Calculated properties

Mg2Al2Se3Te2 [P-3m1, #164] by rev-vdW-DF2 => ΔHf -0.9 eV per atom
Ce2FeRuSi2 [P-4m2] by MACE-MPA-0 (machine-learned potential) => ΔHf -0.7 eV per atom
Al6N2P3Sb [Pm, #6] by HSE06 hybrid DFT (remark: doubtful: it includes the strain energy of another functional's geometry) => ΔHf -0.6 eV per atom
CrPt [Pmma] by PET-OMat-S (machine-learned potential) (remark: not the ground state) => ΔHf -0.2 eV per atom
LaScPtCoZn4 [Amm2] by PET-OMat-S (machine-learned potential) => ΔHf -0.4 eV per atom
Au7Cu2 [C2/m, #12] by HSE06 hybrid DFT => ΔHf 0.0 eV per atom
La3NdTe4Cl4 [P-1, #2] by DFT (PBEsol) => ΔHf -2.0 eV per atom
BaSiN2 [I-42d, #122] by DFT (PBEsol) => ΔHf -1.2 eV per atom
Fe2Pt7 [Fmmm, #69] by DFT (PBEsol) => ΔHf -0.2 eV per atom
ScZrNO2 [Imma] by DFT-LDA (remark: doubtful: it includes the strain energy of another functional's geometry) => ΔHf -2.9 eV per atom
Sc2TiO [P63/mmc] by HSE06 hybrid DFT (remark: doubtful: it includes the strain energy of another functional's geometry) => ΔHf -1.5 eV per atom
Heusler NbRu2Al by r2SCAN meta-GGA => ΔHf -0.8 eV per atom
CuAgCrO4 [I-4, #82] by HSE06 hybrid DFT => ΔHf -1.0 eV per atom
Mg3Cu2Zn2P4 [P-3m1] by PET-MAD-S 1.6 (machine-learned potential) => ΔHf -0.5 eV per atom
Au4AgBi [C2/m, #12] by r2SCAN meta-GGA => ΔHf 0.0 eV per atom
Ti3MoC3N [R3m, #160] by HSE06 hybrid DFT (remark: doubtful: it includes the strain energy of another functional's geometry) => ΔHf -1.0 eV per atom